Calculated properties

At the r2SCAN+U level, CrF3 (R-3c, no. 167) (at 600 K) shows a frequency below which heat is carried in 100 nm grains (50%) of 111 cm-1 and a frequency below which heat is carried in 100 nm grains (90%) of 371 cm-1.

At the r2SCAN+rVV10 level, NaCsS (P4/nmm, no. 129) (at 300 K) shows a frequency below which heat is carried in 100 nm grains (50%) of 42 cm-1 and a frequency below which heat is carried in 100 nm grains (90%) of 166 cm-1.

According to DFT (r2SCAN), PrSr2SbO6 (P21/c, no. 14) (at 300 K) has a frequency below which heat is carried in 100 nm grains (50%) of 66 cm-1 and a frequency below which heat is carried in 100 nm grains (90%) of 245 cm-1.

At the r2SCAN+rVV10 level, CuBiSrSe3 (P21/m, no. 11) (at 300 K) shows a frequency below which heat is carried in 100 nm grains (50%) of 34 cm-1 and a frequency below which heat is carried in 100 nm grains (90%) of 107 cm-1.

At the DFT (r2SCAN) level, Al2BaGeS6 (P1, no. 1) (at 600 K) shows a frequency below which heat is carried in 100 nm grains (50%) of 46 cm-1 and a frequency below which heat is carried in 100 nm grains (90%) of 332 cm-1.

At the DFT (r2SCAN) level, TlAs2O6 (P-31m, no. 162) (at 300 K) shows a frequency below which heat is carried in 100 nm grains (50%) of 147 cm-1 and a frequency below which heat is carried in 100 nm grains (90%) of 357 cm-1.

According to DFT (r2SCAN), NaSi2N3 (Cmc21, no. 36) (at 300 K) has a frequency below which heat is carried in 100 nm grains (50%) of 166 cm-1 and a frequency below which heat is carried in 100 nm grains (90%) of 447 cm-1.

According to DFT (r2SCAN), HfCs2Ge3O9 (P63/m, no. 176) (at 300 K) has a frequency below which heat is carried in 100 nm grains (50%) of 45 cm-1 and a frequency below which heat is carried in 100 nm grains (90%) of 253 cm-1.

According to DFT (r2SCAN), Ca3RuO6 (P21/c) (at 300 K) has a frequency below which heat is carried in 100 nm grains (50%) of 77 cm-1 and a frequency below which heat is carried in 100 nm grains (90%) of 250 cm-1.

According to r2SCAN+rVV10, InAuTe2 (I-42m, no. 121) (at 300 K) has a frequency below which heat is carried in 100 nm grains (50%) of 25 cm-1 and a frequency below which heat is carried in 100 nm grains (90%) of 52 cm-1.

At the r2SCAN+U level, Mn2ErO5 (Pbam, no. 55) (at 300 K) shows a frequency below which heat is carried in 100 nm grains (50%) of 78 cm-1 and a frequency below which heat is carried in 100 nm grains (90%) of 289 cm-1.

According to r2SCAN+U, MoGaMnO6 (P42nm, no. 102) (at 300 K) has a frequency below which heat is carried in 100 nm grains (50%) of 123 cm-1 and a frequency below which heat is carried in 100 nm grains (90%) of 266 cm-1.

According to DFT (r2SCAN), SnAs2O4 (P21/c) (at 300 K) has a frequency below which heat is carried in 100 nm grains (50%) of 37 cm-1 and a frequency below which heat is carried in 100 nm grains (90%) of 496 cm-1.

At the r2SCAN+rVV10 level, MnGe2Se4 (R-3m, no. 166) (at 600 K) shows a frequency below which heat is carried in 100 nm grains (50%) of 67 cm-1 and a frequency below which heat is carried in 100 nm grains (90%) of 104 cm-1.

According to r2SCAN+U, Co3LaO6 (C2/m, no. 12) (at 300 K) has a frequency below which heat is carried in 100 nm grains (50%) of 221 cm-1 and a frequency below which heat is carried in 100 nm grains (90%) of 359 cm-1.

According to r2SCAN+U, antifluorite CoLi6O4 (at 300 K) has a frequency below which heat is carried in 100 nm grains (50%) of 105 cm-1 and a frequency below which heat is carried in 100 nm grains (90%) of 350 cm-1.

According to r2SCAN+rVV10, Ba4Se3S (R-3m) (at 600 K) has a frequency below which heat is carried in 100 nm grains (50%) of 57 cm-1 and a frequency below which heat is carried in 100 nm grains (90%) of 94 cm-1.

According to DFT (r2SCAN), Rb2ZrI6O18 (R-3, no. 148) (at 600 K) has a frequency below which heat is carried in 100 nm grains (50%) of 37 cm-1 and a frequency below which heat is carried in 100 nm grains (90%) of 322 cm-1.

According to DFT (r2SCAN), Mg2OSe (Pmmn, no. 59) (at 300 K) has a frequency below which heat is carried in 100 nm grains (50%) of 121 cm-1 and a frequency below which heat is carried in 100 nm grains (90%) of 382 cm-1.

According to DFT (r2SCAN), Ca3SF3 (R-3, no. 148) (at 300 K) has a frequency below which heat is carried in 100 nm grains (50%) of 86 cm-1 and a frequency below which heat is carried in 100 nm grains (90%) of 205 cm-1.

According to DFT (r2SCAN), MoGd2O6 (I41/acd, no. 142) (at 600 K) has a frequency below which heat is carried in 100 nm grains (50%) of 153 cm-1 and a frequency below which heat is carried in 100 nm grains (90%) of 530 cm-1.

According to r2SCAN+rVV10, LaBiS3 (P21/m) (at 600 K) has a frequency below which heat is carried in 100 nm grains (50%) of 48 cm-1 and a frequency below which heat is carried in 100 nm grains (90%) of 148 cm-1.

At the r2SCAN+rVV10 level, HoTlSe2 (R-3m, no. 166) (at 300 K) shows a frequency below which heat is carried in 100 nm grains (50%) of 55 cm-1 and a frequency below which heat is carried in 100 nm grains (90%) of 148 cm-1.

According to DFT (r2SCAN), Be2ZnSe3 (Cc, no. 9) (at 600 K) has a frequency below which heat is carried in 100 nm grains (50%) of 68 cm-1 and a frequency below which heat is carried in 100 nm grains (90%) of 169 cm-1.

According to DFT (r2SCAN), ScGdO3 (R-3, no. 148) (at 300 K) has a frequency below which heat is carried in 100 nm grains (50%) of 69 cm-1 and a frequency below which heat is carried in 100 nm grains (90%) of 270 cm-1.

According to DFT (r2SCAN), ordered Sr0.5Ca0.5AlSiN3 (P1, no. 1) (at 600 K) has a frequency below which heat is carried in 100 nm grains (50%) of 105 cm-1 and a frequency below which heat is carried in 100 nm grains (90%) of 521 cm-1.

At the DFT (r2SCAN) level, YHSe (P-6m2, no. 187) (at 300 K) shows a frequency below which heat is carried in 100 nm grains (50%) of 119 cm-1 and a frequency below which heat is carried in 100 nm grains (90%) of 174 cm-1.

According to r2SCAN+rVV10, P-AuBr (at 300 K) has a frequency below which heat is carried in 100 nm grains (50%) of 41 cm-1 and a frequency below which heat is carried in 100 nm grains (90%) of 169 cm-1.

According to DFT (r2SCAN), fergusonite-type TaNdO4 (at 600 K) has a frequency below which heat is carried in 100 nm grains (50%) of 84 cm-1 and a frequency below which heat is carried in 100 nm grains (90%) of 427 cm-1.

According to r2SCAN+rVV10, ordered Ba0.2Sr0.8S (Immm, no. 71) (at 600 K) has a frequency below which heat is carried in 100 nm grains (50%) of 70 cm-1 and a frequency below which heat is carried in 100 nm grains (90%) of 138 cm-1.

According to r2SCAN+U, IrFeMgO6 (P-31c, no. 163) (at 600 K) has a frequency below which heat is carried in 100 nm grains (50%) of 78 cm-1 and a frequency below which heat is carried in 100 nm grains (90%) of 263 cm-1.

According to r2SCAN+rVV10, SnCsSe2S (P-1, no. 2) (at 300 K) has a frequency below which heat is carried in 100 nm grains (50%) of 29 cm-1 and a frequency below which heat is carried in 100 nm grains (90%) of 133 cm-1.